Calculated properties

r²SCAN with semicore states predicts that an In atom (bonded to 5 O at 2.02 to 2.26 Å) in amorphous ternary oxide containing indium and zinc in a mole ratio of 1 to 2 (defect-free, quenched sample 5) (remark: such values missed their lab check, which had only other elements; a learned potential made the glass; the sign means little, as η is near 1) has a quadrupole coupling C_Q of ¹¹⁵In of 275 MHz. ωB97X-D3(BJ) gives IrCl₃ + HN(CH₃)₂ → Ir(N(CH₃)₂)Cl₂ + HCl (protonolysis, gas phase) a Ir-N distance (new bond in the first product) of 1.78 Å, a Ir-N Mayer bond order (new bond in the first product) of 1.46, a Hirshfeld charge on the Ir in the first product of 0.15 e, a H-Cl distance (new bond in the second product) of 1.28 Å and a H-Cl Mayer bond order (new bond in the second product) of 0.99.